{"formula": "CoCr4Te8", "sg": "P-3m1", "xc": "DFT-r2SCAN", "5p-projected electron count per Te site in the occupied bands": 4.4, "barycentre of the filled part of the Te 5p band referenced to the Fermi energy [eV]": -2.91}
{"formula": "Sr2YMn3O8", "sg": "P4/mmm", "xc": "r2SCAN+U", "4d-projected electron count per Y site in the occupied bands": 1.2, "barycentre of the filled part of the Y 4d band referenced to the Fermi energy [eV]": -4.75, "3d-projected electron count per Mn site in the occupied bands": 5.0, "barycentre of the filled part of the Mn 3d band referenced to the Fermi energy [eV]": -4.31, "2p-projected electron count per O site in the occupied bands": 5.1, "barycentre of the filled part of the O 2p band referenced to the Fermi energy [eV]": -3.85}
{"formula": "Rb2AuInBr6", "sg": "P1", "xc": "r2SCAN+rVV10", "4p-projected electron count per Rb site in the occupied bands": 6.0, "band center ε_4p − E_VBM of occupied Rb states [eV]": -9.51, "5d-projected electron count per Au site in the occupied bands": 9.7, "band center ε_5d − E_VBM of occupied Au states [eV]": -1.99, "5s-projected electron count per In site in the occupied bands": 0.9, "band center ε_5s − E_VBM of occupied In states [eV]": -5.70}
{"formula": "Li2Cr2O7·2H2O", "sg": "Cc", "xc": "DFT-r2SCAN", "3d-projected electron count per Cr site in the occupied bands": 3.9, "band center ε_3d − E_VBM of occupied Cr states [eV]": -3.38, "2p-projected electron count per O site in the occupied bands": 4.8, "band center ε_2p − E_VBM of occupied O states [eV]": -2.05, "1s-projected electron count per H site in the occupied bands": 0.3, "band center ε_1s − E_VBM of occupied H states [eV]": -6.09}